- GeS, 2D sheet: DFT (PBE) lowest q = 0 optical phonon frequency ν_opt (minus sign if imaginary) 86.50 1/cm